DFT results

## layered hexagonal (held flat) Ga0.75Sc0.25N with Y on 16.7% of the cation sites, stress-free, one quasi-random Ga28Sc12Y8N48 cell
GGA-PBEsol results
remark: not checked against measurements
a-axis lattice constant: 3.531 Å
unit-cell dimension along the c axis: 4.627 Å

## bulk HfF4 crystal in C2/c, etch reaction HfF4(s) + 2 CH3SH(g) → HfF2(SCH3)2(g) + 2 HF(g)
r2SCAN+rVV10 results
total reaction energy per atom removed: 4.56 eV

## tetragonal Al3Nb in I4/mmm, anti-site disordering, Al3Ti-type structure, Bragg-Williams order parameter 0.75, 1 for perfect order and 0 for a random alloy, static atoms, direction-averaged
PBEsol + Kubo-Greenwood results
remark: not checked against measurements; may be somewhat high, as the method gives the perfect crystal a resistivity too; the host has few or slow carriers, so it may be off severalfold
residual resistivity ρ0: 232 μΩ·cm

## loss of H⁻ from gaseous RhH2Cl⁻ to give RhHCl
ωB97M-V//ωB97X-D3(BJ) results
remark: not checked against measurements
dissociation energy (T = 0 K): 4.32 eV

## a-In-Ga-O (cation ratio In:Ga = 1:1), In atom (bonded to 4 O; to 5 O without the defect; 2.72 Å from the defect) at an O vacancy (charge +2; the missing O was bonded to 2 In and 1 Ga; nearest metals In at 2.1 Å, In at 2.7 Å, Ga at 3.0 Å, Ga at 3.1 Å and Ga at 3.2 Å)
HSE06 on r2SCAN geometries results
remark: such values missed their lab check, which had only other elements; a learned potential made the glass; includes a lasting rearrangement of the glass; the sign means little, as η is near 1
quadrupole coupling constant C_Q of ¹¹⁵In: -256 MHz

## monoclinic InGaZnO4 in P2/m, nitrogen on the oxygen site paired with gallium on the zinc site, Ga and Zn ordered in rows, charge +1, spin 1/2, on the O site with 2 Ga and 2 Zn at a mean 2.03 Å, about Cs symmetry, nucleus: O with 2 Ga at 1.91 Å and 1 Zn at 2.02 Å, 2.88 Å from the atom with the most spin
DD-PBE0 on HSE06 geometries results
isotropic hyperfine interaction with the oxygen-17 nucleus: -9.93 MHz
axial component of the ¹⁷O hyperfine tensor, (A∥ − A_iso)/2: -3.70 MHz
¹⁷O CQ: 4.24 MHz
integrated spin magnetization in the atom's Voronoi volume: 0.019 electrons

## wz-CoO(0001) with 5.7 bridging OH nm⁻², as a model of the native oxide on cobalt, reaction OH* + aniline → NHPh* + H2O, surface cell area 1.40 nm²
optB88-vdW//r2SCAN+rVV10 results
remark: r2SCAN+rVV10 missed its lab check on barriers; this method nearly closes the oxide's gap
transition-state level, with the zero of energy at the separated reactants: -0.84 eV

## gaseous SbF
PBE0-D3(BJ) results
distance from the central Sb to the ligand F atom: 1.920 Å
intrinsic atomic orbital charge on the central Sb: 0.58 e
Bader partial charge on the Sb centre: 0.71 e

## inward diffusion of H at the Al-terminated γ-TiAl(110) surface, indices of the four-atom cell, 1.5 H atoms/nm², from its most stable site up to 2.15 Å deep to that 2.15 to 4.3 Å deep, no tunneling
RPBE + harmonic transition-state theory on rescaled rev-vdW-DF2 geometries and vibrations results
remark: not checked against measurements
log10 k (k in s⁻¹) at 200 °C: 7.6
log10 k (k in s⁻¹) at 300 °C: 8.5
log10 k (k in s⁻¹) at 400 °C: 9.2

## AlN, oxygen interstitial, charge 0, atom: O with 1 N at 1.47 Å and 2 Al at 1.73 to 1.83 Å, part of the defect
r²SCAN results
QTAIM atomic charge of O in the ground state: -1.13 e

## amorphous SiO2 with 4.1 OH per nm², band of the O-H stretch of OH bonded to Si (2 modes per cell) at the reacting site before the step O-H* + SiMe2(NMe2)2 → O-SiMe(NMe2)2* + CH4, 1.5 nm² cell
GGA-PBEsol results
remark: one small patch, and a learned potential made the glass
⟨d⟩ of the stretching bonds: 0.970 Å

## bare Ru(0001) surface, reaction Hf(NEtMe)4 → C12H31HfN4* + H* (by C-H scission; Hf(NEtMe)4 = tetrakis(ethylmethylamido)hafnium) at a full inhibitor layer of 3-hexyne (bound by hexyne → C6H9* + ½ H2; 3.2 per nm²), less one molecule per cell,, surface cell area 1.57 nm²
rev-vdW-DF2//r2SCAN+rVV10 results
remark: not checked against measurements; an unconfirmed saddle
transition-state level, with the zero of energy at the separated reactants: 0.41 eV
activation energy from the adsorbed state: 1.04 eV
change in transition-state energy due to the inhibitor (inhibited − uninhibited, most favorable site on each): 3.12 eV

## Ni at the coincidence interface of Mo(110) with Ti-terminated TiN(111), one solute atom per 0.98 nm², matched at 14:13 surface cells, rotated by 0.8°, TiN strained by 0.2% and -2.7%
r²SCAN results
remark: not checked against measurements; an idealized interface, with no sites tried inside the TiN
surface segregation energy E_seg^surf relative to substitution in bulk Mo, solute on the TiN fracture surface (negative if bound): -0.65 eV

## deprotonation of [GeF2(OH)2(H2O)2] in water to give [GeF2(OH)3]⁻, H2O and H⁺
ωB97M-V/SMD//B3LYP-D4 with 12 explicit outer waters plus a DLPNO-CCSD(T) correction found without them results
remark: the same calculation in ωB97M-V/SMD missed its lab check; the method's mean absolute error on like measurements is 1.9 log units
pKa (25 °C): 0.0

## thermal ALD of Mo on Mo(110) from Mo(N(CH3)2)4, then NH3, doses: 10 Pa for 2 s then 100 Pa for 10 s, with 5 s purges
a mean-field microkinetic model on optB88-vdW//rev-vdW-DF2 (worse than guessing on published processes) results
remark: this model missed its lab check; the model has no sink for the precursor's carbon, so any that stays limits growth; saturation is unsure, as dense layers rebuild the surface; no growth of Mo, with solid C favoured; that may be false, as this functional puts deposition too far uphill
net Mo gain per ALD cycle at a substrate temperature of 100 °C: 0.00 atoms/nm²
net Mo gain per ALD cycle at a substrate temperature of 200 °C: 0.00 atoms/nm²
net Mo gain per ALD cycle at a substrate temperature of 300 °C: 0.00 atoms/nm²
net Mo gain per ALD cycle at a substrate temperature of 400 °C: 0.0077 atoms/nm²

## reaction of AlCl3 with SiHCl3 to form Al(SiCl3)Cl2 and HCl in the gas phase
CCSD(T)//ωB97X-D3(BJ) results
remark: not checked against measurements
298 K activation enthalpy for the singlet channel measured from the separated-reactant asymptote: 174.7 kJ mol⁻¹

## single Li atom on freestanding 1H-MoSe2 monolayer with an Se divacancy formed by removing the top and bottom Se atoms of one column
HSE06+rVV10 on r2SCAN+rVV10 geometries results
remark: the same calculation in r2SCAN+rVV10 missed its lab check
Eb at the lowest-energy site, relative to the free atom (positive = bound): 2.60 eV
energy at the top of the pass-through barrier, relative to the atom far from the sheet: 0.89 eV
ΔE at the most stable site, relative to an adatom on the defect-free sheet: -0.97 eV
energy at the through-sheet saddle point with respect to an adatom on the defect-free sheet: 2.52 eV

## rutile TiO2 with 1 Zn_Ti and 2 H_i per 8-f.u. cell, most stable configuration found, cell and ions fully relaxed, Cm symmetry, ideal rutile axes (a ≤ b)
DFT-LDA results
remark: the same calculation in PBEsol on the r2SCAN+rVV10 structure missed its lab check
a-axis high-frequency permittivity ε∞: 6.51
ε∞ along b: 6.54
ε∞ along c: 7.45

## amorphous 1:3:6 indium-gallium-zinc oxide, H that isn't a hydroxyl's at an O vacancy holding one H (charge 0; with one electron trapped on metals)
HSE06 on r2SCAN geometries results
remark: not checked against measurements; a learned potential made the glass; such forms are almost never the stable ones; some sites may ionize in a larger cell
isotropic ¹H hyperfine coupling (mean over the 3 sites where it's bonded to 1 In and 1 Zn): 79 MHz

## gas-phase reaction PtO2 → Pt + O2
r2SCAN+rVV10//PBE0-D3(BJ) results
remark: not checked against measurements; spin-orbit coupling is treated only roughly; a ground state's spin is unsure
ΔHr(T = 298 K): 354.4 kJ mol⁻¹

## gas-phase ion-pair formation e⁻ + GeMe3I → GeMe2I⁺ + CH3⁻ + e⁻
PBE0-D3(BJ)//ωB97X-D3(BJ) results
remark: not checked against measurements
thermochemical reaction threshold ΔE(0 K): 10.08 eV

## Hacac adsorbed on Si-terminated CoSi2(111), Hacac: acetylacetone (enol)
r2SCAN+rVV10//rev-vdW-DF2 results
remark: the same calculation in rev-vdW-DF2 missed its lab check on binding energies
ΔG_ads (harmonic approximation, 200 °C, 10 Pa): 0.31 eV
ΔG_ads (harmonic approximation, 300 °C, 10 Pa): 0.62 eV
ΔG_ads (harmonic approximation, 400 °C, 10 Pa): 0.91 eV

## amorphous HfSiO4, reaction Hf-O + H2 → Hf-H + H-O of one molecule with one Hf-O bond, at one 2.1 Å bond picked for a low transition state, with the attacked Hf bonded to 5 O, and the leaving O to 3 Hf at angles of 97° and 108° to the bond, with the molecule beside it, before it reacts
r2SCAN+rVV10 results
remark: a learned potential made the glass
r(Hf_attacked–O_leaving): 2.13 Å
separation between the Hf under attack and the incoming molecule's attacking H: 2.46 Å
H–H separation between the attacking and transferring atoms of the molecule: 0.75 Å
O(leaving)–H(transferred) distance: 2.27 Å

## CsCl-type LaTl in Pm-3m, relaxed using the r2SCAN functional
GGA-PBEsol results
resistivity–mean free path product, constant-λ approximation: 22.2 ×10⁻¹⁶ Ω m²